DFT results

zinc-blende GaAs (F-43m), W on Ga's site, in its lowest form at each charge; DFT (r2SCAN); isotropic elastic dipole in charge state +1 with the Fermi level at the VBM (positive for lattice expansion): 2.5 eV